FePd₄Co₃Pt (Cm) by DFT (r2SCAN) (remark: doubtful: it includes the strain energy of another functional's geometry) => alloy formation enthalpy from the C2/m parent compounds FePd₄Pt₄ and FePd₄Co₄ -15.89 meV per atom